Calculated properties

At the PBEsol on HSE06 geometries level, an N dangling bond (backed by two Al and one Ga) (charge -1; 1.1 Å into the Al0.25Ga0.75N from the interface at the N face (000-1) of Al0.25Ga0.75N; nearest its centre are N at 0.0 Å, Al at 1.8 Å and Al at 1.8 Å) in a stack of SiO2 on polar Al0.25Ga0.75N surfaces (remark: atoms' shifts narrowly missed their lab check; one small model of the interface) shows a defect-induced initial-state ΔEB(N 1s) for one atom at a distance of 0.0 Å from the defect center of -2.12 eV, a change in Al 2p binding energy on introducing the defect (initial-state model, 2-atom average at 1.8 Å from the defect centre) of -0.97 eV, a defect-induced initial-state ΔEB(Ga 2p) for one atom at a distance of 1.9 Å from the defect center of -0.90 eV, a defect-induced initial-state ΔEB(Ga 2p) for one atom at a distance of 2.7 Å from the defect center of -0.61 eV, a defect-induced N 1s core-level binding energy shift (initial-state approximation, mean of 2 atoms at 2.9 Å from the defect centre, lower-valued of 2 groups there) of -0.69 eV and an initial-state N 1s BE shift due to the defect for the atom with the higher of 2 distinct values 2.9 Å from its center of -0.63 eV.
At the PBEsol on HSE06 geometries level, an N vacancy (charge +1; 2.3 Å into the amorphous Si3N4 from the interface at the N face (000-1) of Al0.25Ga0.75N; nearest its centre are H at 1.3 Å, N at 1.6 Å and Si at 1.8 Å) in a stack of Si3N4 on polar Al0.25Ga0.75N surfaces (remark: atoms' shifts narrowly missed their lab check; one small model of the interface; includes a wider rearrangement of the stack; a bond of the stack has broken; a lower structure may be missing) shows a defect-induced initial-state ΔEB(N 1s) for one atom at a distance of 2.6 Å from the defect center of 1.53 eV, a defect-induced initial-state ΔEB(N 1s) for one atom at a distance of 2.7 Å from the defect center of 0.13 eV, a defect-induced initial-state ΔEB(N 1s) for one atom at a distance of 2.9 Å from the defect center of -0.17 eV, a defect-induced initial-state ΔEB(N 1s) for one atom at a distance of 3.1 Å from the defect center of 0.65 eV, a defect-induced initial-state ΔEB(N 1s) for one atom at a distance of 3.5 Å from the defect center of 0.09 eV and an initial-state N 1s BE shift due to the defect for the atom with the 3rd highest of 3 distinct values 3.6 Å from its center of 0.12 eV.